Calculated properties

1. Zn2SeS in Pmn21, (100) surface, 7.8 Å film: PBE ionization potential 6.1 eV
2. tetragonal PbSnO2 in P4mm, tetragonal, sheet, 2 ML: LDA (remark: doubtful) ionization potential 3.5 eV
3. trigonal Al3Sb2As in P3m1, trigonal: HSE06@PBE calculated band gap 0.9 eV
4. alpha-gallium oxide: revPBE calculated smallest direct gap 3.045 eV [lab value: smallest direct gap 5.3 eV (α (corundum))]
5. Al2TeSe, neutral antisite selenium on the tellurium sublattice in a sheet, 36-atom supercell: PBEsol (remark: doubtful) electron affinity 3.7 eV
6. rhombohedral AuCu4 in R-3m, rhombohedral: LDA density of states within about 0.2 eV of the Fermi level 0.299 states/eV per atom
7. hafnium nitride iodide, sheet: PBE lattice constant a 3.716 Å, height between the outermost atoms 6.970 Å
8. cubic triiron silicide (110) in Fm-3m, cubic, film 5.9 angstroms in thickness: PBE calculated band gap 0.0 eV [lab value: bulk Fe3Si (Fm-3m): band gap 0 eV (metallic, no gap)]
9. trigonal Pb3C2Ge in P3m1, trigonal, neutral germanium vacancy, 24-atom supercell, elemental reference states: PBE defect formation energy -1.4 eV
10. hexagonal Tl2VCS in P-6m2, hexagonal: r2SCAN net moment 0.2 μB per atom
11. FeB-type HfSi in Pnma, neutral Hf interstitial, 32-atom cell: r2SCAN density of states within about 0.4 eV of the Fermi level 0.362 states/eV per atom
12. NiCu in P-6m2, (11-20) surface, 7.4 Å film: PBEsol work function 4.7 eV
13. ScGaN2 in R-3m: LDA calculated band gap 1.3 eV
14. c-silicon (111), H-terminated 12.6 Å slab: PBEsol ionization potential 4.7 eV
15. InGaPAs in P3m1, (11-20) surface, 8.3 Å film: HSE06@PBE electron affinity 3.7 eV
16. cubic Hf4CN3 in Pm-3m, cubic: PBE lattice constant a 4.562 Å